We ran r2SCAN meta-GGA on ScRh3C (space group Pm-3m) and found that its EFG V_zz (Sc) is 0.00 ×10²¹ V/m², its EFG V_zz (Rh) is 0.38 ×10²¹ V/m², its η_Q(Rh) is 0.00 and its EFG V_zz (C) is 0.00 ×10²¹ V/m².

We ran r2SCAN meta-GGA on AlGaHf2 (space group P21/m) and found that its EFG V_zz (Ga) is 5.06 ×10²¹ V/m², its η_Q(Ga) is 0.12, its magnitude of the Ga quadrupole coupling constant is 20.9 MHz, its highest-frequency Ga NQR line is 10.5 MHz, its EFG V_zz (Al) is 1.84 ×10²¹ V/m² and its η_Q(Al) is 0.43.

When AsGeLaRu2 (space group I4mm) is calculated with r2SCAN meta-GGA, the EFG V_zz (As) is 7.97 ×10²¹ V/m², the η_Q(As) is 0.00, the magnitude of the As quadrupole coupling constant is 59.9 MHz and the highest-frequency As NQR line is 30.0 MHz.

When La2O6RhY (space group P21/c) is calculated with r2SCAN meta-GGA, the EFG V_zz (Rh) is 1.64 ×10²¹ V/m² and the η_Q(Rh) is 0.82.

When AlCu8Ga2 (space group C2/m) is calculated with r2SCAN meta-GGA, the EFG V_zz (Ga) is -2.21 ×10²¹ V/m², the η_Q(Ga) is 0.37, the magnitude of the Ga quadrupole coupling constant is 9.14 MHz, the highest-frequency Ga NQR line is 4.67 MHz, the EFG V_zz (Al) is 0.24 ×10²¹ V/m² and the η_Q(Al) is 0.88.

We ran r2SCAN+U on Bi2CuO3(SO4) (space group C2/c) and found that its EFG V_zz (Cu) is -17.1 ×10²¹ V/m², its η_Q(Cu) is 0.22, its magnitude of the Cu quadrupole coupling constant is 90.9 MHz, its highest-frequency Cu NQR line is 45.8 MHz, its EFG V_zz (S) is -0.97 ×10²¹ V/m² and its η_Q(S) is 0.93.

When Y2Co2Ru (space group C2/c) is calculated with r2SCAN meta-GGA, the EFG V_zz (Y) is 6.46 ×10²¹ V/m², the η_Q(Y) is 0.69, the EFG V_zz (Co) is 2.42 ×10²¹ V/m², the η_Q(Co) is 0.83, the magnitude of the Co quadrupole coupling constant is 24.5 MHz and the highest-frequency Co NQR line is 4.87 MHz.

We ran r2SCAN+rVV10 on Cs2Mg2SeTe2 (space group C2/m) and found that its EFG V_zz (Cs) is 5.94 ×10²¹ V/m², its η_Q(Cs) is 0.67, its magnitude of the Cs quadrupole coupling constant is 0.492 MHz, its highest-frequency Cs NQR line is 0.101 MHz, its EFG V_zz (Mg) is -0.89 ×10²¹ V/m² and its η_Q(Mg) is 0.40.

We ran r2SCAN meta-GGA on GaLa2Rh2 (space group Immm) and found that its EFG V_zz (La) is 6.20 ×10²¹ V/m², its η_Q(La) is 0.33, its magnitude of the La quadrupole coupling constant is 30.9 MHz, its highest-frequency La NQR line is 6.55 MHz, its EFG V_zz (Rh) is 13.8 ×10²¹ V/m² and its η_Q(Rh) is 0.54.

When AgK2Se6U2 (space group C2/m) is calculated with r2SCAN+rVV10, the EFG V_zz (K) is -1.49 ×10²¹ V/m², the η_Q(K) is 0.42, the magnitude of the K quadrupole coupling constant is 2.17 MHz, the highest-frequency K NQR line is 1.11 MHz, the EFG V_zz (Ag) is 2.27 ×10²¹ V/m² and the η_Q(Ag) is 0.46.

We ran r2SCAN+rVV10 on Br2I2Nb (space group Immm) and found that its EFG V_zz (Nb) is 1.04 ×10²¹ V/m², its η_Q(Nb) is 0.06, its magnitude of the Nb quadrupole coupling constant is 8.05 MHz, its highest-frequency Nb NQR line is 1.34 MHz, its EFG V_zz (Br) is 11.9 ×10²¹ V/m² and its η_Q(Br) is 0.24.

We ran r2SCAN meta-GGA on CoGeMg (space group P4/nmm) and found that its EFG V_zz (Mg) is -1.01 ×10²¹ V/m², its η_Q(Mg) is 0.00, its magnitude of the Mg quadrupole coupling constant is 4.85 MHz, its highest-frequency Mg NQR line is 1.46 MHz, its EFG V_zz (Co) is -2.32 ×10²¹ V/m² and its η_Q(Co) is 0.00.

When AuIn2Mg5 (space group Pbam) is calculated with r2SCAN meta-GGA, the EFG V_zz (In) is 7.72 ×10²¹ V/m², the η_Q(In) is 0.57, the magnitude of the In quadrupole coupling constant is 144 MHz and the highest-frequency In NQR line is 23.4 MHz.

We ran r2SCAN+rVV10 on C10H14Cl6S2Sb2 (space group P21/c) and found that its EFG V_zz (Sb) is -18.3 ×10²¹ V/m², its η_Q(Sb) is 0.49, its magnitude of the Sb quadrupole coupling constant is 241 MHz, its highest-frequency Sb NQR line is 69.3 MHz, its EFG V_zz (S) is -19.2 ×10²¹ V/m² and its η_Q(S) is 0.80.

When BiF6Fe (space group R-3) is calculated with r2SCAN+U, the EFG V_zz (F) is 9.25 ×10²¹ V/m² and the η_Q(F) is 0.26.

When Sc3ZrPt4 (space group I4/mmm) is calculated with r2SCAN meta-GGA, the EFG V_zz (Zr) is -0.59 ×10²¹ V/m², the η_Q(Zr) is 0.00, the magnitude of the Zr quadrupole coupling constant is 2.52 MHz and the highest-frequency Zr NQR line is 0.756 MHz.

When AsClSe2Sr4 (space group I4/mmm) is calculated with r2SCAN+rVV10, the EFG V_zz (Cl) is 0.26 ×10²¹ V/m², the η_Q(Cl) is 0.00, the magnitude of the Cl quadrupole coupling constant is 0.519 MHz and the highest-frequency Cl NQR line is 0.260 MHz.

When Cs4AsF (space group C2/c) is calculated with r2SCAN+rVV10, the EFG V_zz (As) is 4.85 ×10²¹ V/m², the η_Q(As) is 0.23, the magnitude of the As quadrupole coupling constant is 36.5 MHz, the highest-frequency As NQR line is 18.4 MHz, the EFG V_zz (F) is -0.173 ×10²¹ V/m² and the η_Q(F) is 0.35.

We ran r2SCAN meta-GGA on Cu2Se (space group P4212) and found that its EFG V_zz (Cu) is -4.66 ×10²¹ V/m², its η_Q(Cu) is 0.65, its magnitude of the Cu quadrupole coupling constant is 24.8 MHz, its highest-frequency Cu NQR line is 13.2 MHz, its EFG V_zz (Se) is 2.45 ×10²¹ V/m² and its η_Q(Se) is 0.00.

When CaCl6NaPu (space group P-31c) is calculated with r2SCAN+U, the EFG V_zz (Na) is 0.104 ×10²¹ V/m², the η_Q(Na) is 0.45, the magnitude of the Na quadrupole coupling constant is 0.262 MHz, the highest-frequency Na NQR line is 0.135 MHz, the EFG V_zz (Ca) is 0.73 ×10²¹ V/m² and the η_Q(Ca) is 0.05.

We ran r2SCAN meta-GGA on Al2CrNiRh2Ti2 (space group P-4m2) and found that its EFG V_zz (Ti) is -0.22 ×10²¹ V/m², its η_Q(Ti) is 0.27, its magnitude of the Ti quadrupole coupling constant is 1.34 MHz, its highest-frequency Ti NQR line is 0.284 MHz, its EFG V_zz (Cr) is 0.38 ×10²¹ V/m² and its η_Q(Cr) is 0.00.

We ran r2SCAN meta-GGA on O4SnW (space group Cmmm) and found that its EFG V_zz (W) is -26.9 ×10²¹ V/m² and its η_Q(W) is 0.81.

We ran r2SCAN meta-GGA on BGaLi2S4 (space group I-4) and found that its EFG V_zz (Ga) is 0.53 ×10²¹ V/m², its η_Q(Ga) is 0.00, its magnitude of the Ga quadrupole coupling constant is 2.21 MHz, its highest-frequency Ga NQR line is 1.10 MHz, its EFG V_zz (B) is 0.067 ×10²¹ V/m² and its η_Q(B) is 0.00.

We ran r2SCAN meta-GGA on B2InLuO6 (space group R-3) and found that its EFG V_zz (Lu) is -12.5 ×10²¹ V/m², its η_Q(Lu) is 0.00, its magnitude of the Lu quadrupole coupling constant is 1054 MHz, its highest-frequency Lu NQR line is 226 MHz, its EFG V_zz (In) is -2.54 ×10²¹ V/m² and its η_Q(In) is 0.00.

When 1T-Se2Ta (space group P-3m1) is calculated with r2SCAN+rVV10, the EFG V_zz (Ta) is -17.9 ×10²¹ V/m², the η_Q(Ta) is 0.00, the magnitude of the Ta quadrupole coupling constant is 1372 MHz, the highest-frequency Ta NQR line is 294 MHz, the EFG V_zz (Se) is -1.80 ×10²¹ V/m² and the η_Q(Se) is 0.00.

We ran r2SCAN meta-GGA on Cu2GaPt3 (space group Cmmm) and found that its EFG V_zz (Ga) is -3.41 ×10²¹ V/m², its η_Q(Ga) is 0.62, its magnitude of the Ga quadrupole coupling constant is 14.1 MHz and its highest-frequency Ga NQR line is 7.48 MHz.

When Al9Mg2Rh3 (space group C2/c) is calculated with r2SCAN meta-GGA, the EFG V_zz (Mg) is -0.28 ×10²¹ V/m², the η_Q(Mg) is 0.78, the magnitude of the Mg quadrupole coupling constant is 1.37 MHz and the highest-frequency Mg NQR line is 0.376 MHz.

We ran r2SCAN+rVV10 on KLiSe3U (space group Cmcm) and found that its EFG V_zz (K) is -0.17 ×10²¹ V/m², its η_Q(K) is 0.70, its magnitude of the K quadrupole coupling constant is 0.250 MHz, its highest-frequency K NQR line is 0.135 MHz, its EFG V_zz (Li) is -0.04 ×10²¹ V/m² and its η_Q(Li) is 0.72.

We ran r2SCAN meta-GGA on BaIn2Pd3 (space group Cmcm) and found that its EFG V_zz (Ba) is 6.08 ×10²¹ V/m², its η_Q(Ba) is 0.93, its magnitude of the Ba quadrupole coupling constant is 34.7 MHz, its highest-frequency Ba NQR line is 19.7 MHz, its EFG V_zz (In) is -5.01 ×10²¹ V/m² and its η_Q(In) is 0.39.

We ran r2SCAN meta-GGA on F6Hg2LiNa (space group R-3) and found that its EFG V_zz (Na) is 0.80 ×10²¹ V/m², its η_Q(Na) is 0.00, its magnitude of the Na quadrupole coupling constant is 2.02 MHz, its highest-frequency Na NQR line is 1.01 MHz, its EFG V_zz (Li) is 0.054 ×10²¹ V/m² and its η_Q(Li) is 0.00.

When FrLiMnSe2 (space group I-4m2) is calculated with r2SCAN+rVV10, the EFG V_zz (Fr) is -8.84 ×10²¹ V/m², the η_Q(Fr) is 0.00, the EFG V_zz (Li) is 0.012 ×10²¹ V/m², the η_Q(Li) is 0.01, the magnitude of the Li quadrupole coupling constant is 0.012 MHz and the highest-frequency Li NQR line is 0.006 MHz.

We ran r2SCAN meta-GGA on RbTa(AsO4)2 (space group C2/m) and found that its EFG V_zz (Rb) is -3.55 ×10²¹ V/m², its η_Q(Rb) is 0.59, its magnitude of the Rb quadrupole coupling constant is 11.5 MHz, its highest-frequency Rb NQR line is 6.07 MHz, its EFG V_zz (Ta) is -7.41 ×10²¹ V/m² and its η_Q(Ta) is 0.99.